When V_O–S complex near the a-HfO₂/a-InGaZnO₄ interface (0.8 Å into the a-InGaZnO₄ from interface 1) is calculated with TASK (remark: one site in one model; includes a wider rearrangement of the stack; the same calculation in HSE06 missed its lab check), the transition level above valence band of amorphous InGaZnO4 (+2/0) is 1.43 eV.
When a Zn atom (bonded to 5 O; 2.78 Å from the defect) at an O vacancy (charge +2; the missing O was bonded to 1 In and 2 Ga; nearest metals Ga at 1.9 Å, Ga at 2.2 Å, In at 2.3 Å, Zn at 2.8 Å and Zn at 2.9 Å) in amorphous-phase InGaZnO₄ is calculated with r2SCAN (remark: such values missed their lab check; a learned potential made the glass), the quadrupole coupling C_Q of ⁶⁷Zn is -17.0 MHz and the field-gradient asymmetry η is 0.55.
We ran LAK on r2SCAN geometries on an O atom (neighbours Ga at 1.85 Å (which has 5 O), Zn at 2.11 Å (4 O), In at 2.14 Å (4 O), Zn at 2.16 Å (4 O); 3.32 Å from the defect) at an O vacancy (charge +1; the missing O was bonded to 1 In, 1 Ga and 1 Zn; nearest metals In at 1.9 Å, Zn at 2.3 Å, Ga at 2.6 Å, In at 3.0 Å and In at 3.2 Å) in In-Ga-Zn oxide (amorphous, 2:3:1 metal atomic ratio) (remark: not checked against measurements; a learned potential made the glass; this form is never the stable one in HSE06) and found that its isotropic ¹⁷O hyperfine coupling is -33.1 MHz, its principal ¹⁷O hyperfine value (smallest in size) is -24.2 MHz, its principal ¹⁷O hyperfine value (middle in size) is -24.3 MHz and its principal ¹⁷O hyperfine value (largest in size) is -50.6 MHz.
When a free-standing 0.57 nm thick (110) film of CuAl2 (space group I4/mcm) (5 atomic layers, both faces Al-terminated and cut 1.35 Å above the next Al layer, with 4.9 H atoms/nm² adsorbed in an ordered layer on the top face, 300 K, current along [001]) is calculated with r2SCAN (remark: not checked against measurements), the ballistic conductance per width (Fermi level shifted by -0.2 eV) is 3.54 G₀/nm, the ballistic conductance per width (Fermi level shifted by -0.1 eV) is 4.36 G₀/nm, the ballistic conductance per width (Fermi level shifted by +0.1 eV) is 4.70 G₀/nm and the ballistic conductance per width (Fermi level shifted by +0.2 eV) is 3.90 G₀/nm.
We ran transition-state theory on rev-vdW-DF2//r2SCAN+rVV10 on the reaction O-[C3H9Si]* + Si2Cl6 → O-Si(SiCl3)Cl2* + [C3H9Si]Cl at a full inhibitor layer of (dimethylamino)trimethylsilane (bound by SiMe3(NMe2) + H* → SiC3H9* + C2H7N; 2.8 per nm²), less one molecule per cell, on amorphous SiO₂ with 4.1×10¹⁴ OH/cm² (in-plane cell area 1.45 nm², pressure of the gas 10 Pa) (remark: not checked against measurements; a higher saddle may lie on the way; one patch of a glass that a learned potential made; the slab has a lower form; with estimated vibrations) and found that its log10 of the rate constant of the reaction from the adsorbed state in s⁻¹ (400 °C) is -6.0.
We ran one-shot HSE06 on r2SCAN+rVV10 orbitals and geometries on a nonpolar o-phase (Pbcn) HfO₂ (110) film with 4 layers of metal ions and vacuum on both sides (indices for (a, b, c) = (4.9, 5.7, 5.2) Å, 3 H₂O(ads) per 39 Å² on each side) (remark: not checked against measurements) and found that its energy relative to the bulk monoclinic (P21/c) phase and free H2O at 0 K is -7.0 meV per cation and its energy of the crystal that it was cut from relative to the bulk monoclinic (P21/c) phase is 65.4 meV per cation.
We ran r2SCAN on HSE06 geometries on substitutional N on the O site (NO) in α-quartz GeO₂ (charge 0, spin 1/2, about C1 symmetry, nucleus: O with 2 Ge at 1.74 Å, 2.96 Å from the atom with the most spin) and found that its quadrupole coupling eQVzz/h of ¹⁷O is -7.39 MHz and its net spin on the atom (in its Voronoi cell) is 0.008 electrons.
When the reaction O-[C4H12NSi]* + Hf(NMe2)4 → O-Hf(NMe2)3* + [C4H12NSi]NMe2 (Hf(NMe2)4 = tetrakis(dimethylamido)hafnium) at a full inhibitor layer of bis(dimethylamino)dimethylsilane (bound by SiMe2(NMe2)2 + H* → SiC4H12N* + C2H7N; 2.0 per nm²) on β-Si₃N₄(0001) with 6.0 OH/nm² and 6.0 NH/nm² (in-plane cell area 1.50 nm², pressure of the gas 10 Pa) is calculated with transition-state theory on HSE06-D3(BJ)//r2SCAN+rVV10 (remark: not checked against measurements; from a constrained structure, not a true saddle; the final products' energy is unknown; the slab has a lower form; with estimated vibrations), the log10 of the net rate per site in s⁻¹, ignoring competing reactions (150 °C) is -39.7, the log10 of the net rate per site in s⁻¹, ignoring competing reactions (250 °C) is -32.7 and the log10 of the net rate per site in s⁻¹, ignoring competing reactions (350 °C) is -27.9.
We ran B3LYP-D4/C-PCM with no outer waters on aqueous [Ni(C2H8N2)2(H2O)2]²⁺ (octahedral, triplet, ligand bound by 4 amine N; ligand, in any protonation state: ethylenediamine) and found that its O-H bond length of the most positive H is 0.971 Å, its zero-point energy is 733.2 kJ/mol and its coordination number of Ni is 6.
We ran transition-state theory on rev-vdW-DF2//r2SCAN+rVV10 (no better than guessing on published processes) on the initial uptake of tris(dimethylamino)silane after the inhibitor aniline (100 Pa; a full layer wherever it stays) on clean W(110) compared with amorphous SiO₂ with an OH density of 4.1 nm⁻² (at 10 Pa precursor) (remark: this method missed its lab check on sticking probabilities; first steps on ideal surfaces, not a film's selectivity; one patch of a glass that a learned potential made; the slab has a lower form; this approach missed its lab check on selectivity; uptake on W(110) is rough) and found that its log10 of the uptake rate on W(110) over that on SiO2 (150 °C) is -3.5, its log10 of the uptake rate on W(110) over that on SiO2 (250 °C) is -2.9 and its log10 of the uptake rate on W(110) over that on SiO2 (350 °C) is -2.6.
When the gas-phase dissociative ionization e⁻ + InMe2Cl → InMe2⁺ + Cl + 2 e⁻ is calculated with ωB97M-V//ωB97X-D3(BJ) (remark: not checked against measurements), the thermochemical threshold energy at 0 K is 10.17 eV.
We ran collision-limit rate theory on r2SCAN-D4//ωB97X-D3(BJ) on the gas-phase ligand-exchange reaction Zn(CH₃)₂ + AlH₃ → ZnH(CH₃) + AlH₂(CH₃) (remark: not checked against measurements; no saddle was found, and the real rate may be far lower) and found that its log10 of an upper bound on the rate constant in cm³ molecule⁻¹ s⁻¹ (100 °C, high-pressure limit) is -9.3, its log10 of an upper bound on the rate constant in cm³ molecule⁻¹ s⁻¹ (200 °C, high-pressure limit) is -9.3, its log10 of an upper bound on the rate constant in cm³ molecule⁻¹ s⁻¹ (300 °C, high-pressure limit) is -9.2 and its log10 of an upper bound on the rate constant in cm³ molecule⁻¹ s⁻¹ (400 °C, high-pressure limit) is -9.2.
When Ti₂InC (space group P6₃/mmc) ((10-11)-oriented single crystal, current direction [-12-10], completely diffuse boundary scattering at the surfaces) is calculated with r2SCAN + a Boltzmann size-effect model (remark: not checked against measurements; its bulk resistivity comes from a calculation that missed its lab check), the thin-film resistivity at 295 K (5 nm thick) is 29.0 μΩ cm, the thin-film resistivity at 295 K (10 nm thick) is 18.7 μΩ cm and the thin-film resistivity at 295 K (20 nm thick) is 13.3 μΩ cm.
When one H2O molecule in vitreous HfAl₂O₅ (most stable site in a single supercell, center 1.98 Å from the nearest unperturbed host atom, shortest guest–host distance d(H–O) = 1.50 Å, static) is calculated with r2SCAN+rVV10 (remark: a learned potential made the glass; for the intact gas, which may also react with the glass), the Bader charge of the molecule is -0.08 e, the longest bond length in the molecule is 1.014 Å, the largest displacement of an atom of the glass is 0.52 Å and the strain energy of the glass is 1.30 eV.
We ran ωB97M-V//ωB97X-D3(BJ) on the dissociation of gaseous AlH(NCO)⁻ into AlH and NCO⁻ (remark: not checked against measurements) and found that its dissociation energy at 0 K is 1.85 eV.
We ran r2SCAN on an O atom (bonded to 4 In; 2.53 Å from the defect) at interstitial H (charge +1; as a hydroxyl; nearest metals In at 2.7 Å, In at 2.7 Å, In at 2.7 Å, In at 2.8 Å and In at 2.9 Å) in amorphous-phase In₂O₃ (remark: such values missed their lab check; a learned potential made the glass) and found that its quadrupole coupling C_Q of ¹⁷O is 2.16 MHz and its field-gradient asymmetry η is 0.67.
When *CHCO → *CHC + *O on Ru(0001) predosed with oxygen to 11.8 atoms nm⁻² (1.02 nm² surface supercell) is calculated with r2SCAN+rVV10//rev-vdW-DF2 (remark: the same calculation in rev-vdW-DF2 missed its lab check on clean surfaces' barriers; an adsorbed state may be short-lived), the activation barrier from the adsorbed reactant is 2.46 eV.
When La-doped wurtzite GaN with La on 33.3% of cation sites (stress-free, Ga₃₂La₁₆N₄₈ SQS supercell, one configuration, monodomain) is calculated with HSE06 (remark: the same calculation in r2SCAN+rVV10 missed its lab check), the piezoelectric constant d33 is 11.2 pm/V, the piezoelectric constant d31 is -7.1 pm/V, the piezoelectric constant d15 is -14.9 pm/V and the piezoelectric constant d33,f of a clamped film (along c) is 4.56 pm/V.
We ran r2SCAN on an O atom (bonded to 2 Ga and 1 Zn at 1.82 to 1.99 Å) in In-Ga-Zn oxide (amorphous, 2:2:1 metal atomic ratio) (defect-free, melt-quenched sample 4) (remark: such values missed their lab check; a learned potential made the glass) and found that its quadrupole coupling C_Q of ¹⁷O is 5.15 MHz and its field-gradient asymmetry η is 0.63.
We ran RPBE on a 5-atom Ru cluster on Ir(111) (unreacted with the surface) (remark: the same calculation in r2SCAN+rVV10 missed its lab check) and found that its energy of the heaped or upright form less the flat-lying form is 0.28 eV.
When the gas-phase reaction [GaH2Cl]2 → 2 GaH2Cl is calculated with a collision-limit estimate on r2SCAN-D4//PBE0-D3(BJ) (remark: not checked against measurements), the log10 of an upper bound on the high-pressure rate constant in s⁻¹ (200 °C) is 5.4, the log10 of an upper bound on the high-pressure rate constant in s⁻¹ (300 °C) is 7.5 and the log10 of an upper bound on the high-pressure rate constant in s⁻¹ (400 °C) is 9.0.
We ran r2SCAN+rVV10 on one S atom on substrate-free graphene with a hexagonal six-vacancy cluster and N_C substitutions at its 6 rim sites (remark: r2SCAN+rVV10 missed the one such barrier measured; the atom falls into the opening, which then holds it) and found that its barrier to pass through the sheet from where it lands is 0.00 eV.
We ran ωB97X-D3(BJ) on gaseous CH2tBu⁻ (singlet, anion of: neopentyl radical) and found that its zero-point energy is 3.911 eV.
We ran LAK + Landauer transport on the Σ11 (77-1)/(-5-57)[1-10] asymmetric tilt grain boundary in fcc Rh (remark: the same calculation in r2SCAN missed its lab check) and found that its specific resistance is 0.358 fΩ m², its mean electron reflection probability (incident from the (77-1) grain) is 46.1 %, its mean electron reflection probability (incident from the (-5-57) grain) is 44.2 % and its Landauer conductance per area is 1.262 ×10¹⁵ S/m².